At the DFT (r2SCAN) level, intermetallic Mg2In3Sn4 (space group C2/m) shows an In 5s partial density of states at the Fermi level per eV per In atom of 0.10, an In 5p partial density of states at the Fermi level per eV per In atom of 0.21, a Sn 5s partial density of states at the Fermi level per eV per Sn atom of 0.057 and a Sn 5p partial density of states at the Fermi level per eV per Sn atom of 0.41.

According to DFT (r2SCAN), intermetallic Mo2Ga2Al7 (space group C2/m) has a Mo 4d partial density of states at the Fermi level per eV per Mo atom of 0.58, a Ga 4s partial density of states at the Fermi level per eV per Ga atom of 0.023, a Ga 4p partial density of states at the Fermi level per eV per Ga atom of 0.19 and an Al 3p partial density of states at the Fermi level per eV per Al atom of 0.13.